Calculated properties

rev-vdW-DF2 run on WO((CH3)3CN) adsorbed on the W(110) surface finished: shortest adsorbate-surface W-W bond length = 2.57 Å, shortest N–W bond length between adsorbate and surface = 2.02 Å, shortest O–W bond length between adsorbate and surface = 1.95 Å, maximum C-C bond length within the adsorbate = 1.54 Å, W–N bond length in the adsorbate = 1.97 Å, C–N bond length in the adsorbate = 1.47 Å